First-principles data

4H-SiC in P63mc, Zr on Si's site, 4H polytype, quasi-cubic (k) Si site, neutral, 1e20 defects/cm³, averaged over directions
functional: PBEsol (partly with r²SCAN force constants) + T-matrix and Boltzmann transport
remark: the same calculation in r2SCAN missed its lab check; from a small supercell, whose images affect the defect strongly
reduction in lattice thermal conductivity at 300 K: 63 %
increase in thermal resistivity at 300 K: 4.0 m K/kW

hexamethyldisiloxane adsorbed on α-cristobalite SiO2(101) with 4.9 single silanols per nm², adsorbed without dissociation, 0.61/nm²
functional: ωB97M-V//r²SCAN+rVV10
remark: the same calculation in r2SCAN+rVV10 missed its lab check
Ead (negative values indicate attraction to the surface): -0.90 eV

one Ti atom on free-standing pristine monolayer h-BN, at 4% biaxial tension
functional: r²SCAN+rVV10
remark: not checked against measurements; assumes that the spin changes freely
penetration barrier through the sheet from the landing site: 3.21 eV

short-circuited Cu(001)/Hf₀.₅Zr₀.₅O₂(001)/Cu(001) capacitor with the film in the ferroelectric Pca2_1 phase, 8 cation layers thick, ordered alloy, fcc Cu strained to match the film, abrupt interfaces, single domain, polarization relative to cubic fluorite
functional: r²SCAN+rVV10
remark: not checked against measurements
out-of-plane polarization at the film center normalized to the bulk value: 106 %